Calculated properties

formula & system & theory & remark & result \\
\hline
polar orthorhombic (Pca21) HfO2 with Ti on 9.38% of the cation sites & stress-free, one quasi-random Hf29Ti3O64 cell, single domain, axis 1 the long one and 3 along the polarization as counted from fluorite & DFT-PBEsol & not checked against measurements & e33 -1.99 C m⁻²; e31 -3.13 C m⁻²; e32 -2.20 C m⁻²; e15 -0.53 C m⁻²; e24 0.64 C m⁻² \\
lutetium-doped wurtzite Ga0.75Sc0.25N (12.5% of cation sites) & fully relaxed, single Ga30Sc12Lu6N48 SQS, single domain & DFT-PBEsol & not checked against measurements & e33 2.22 C m⁻²; e31 -0.61 C m⁻²; e15 -0.23 C m⁻²; effective e31 of a clamped film -2.04 C m⁻² \\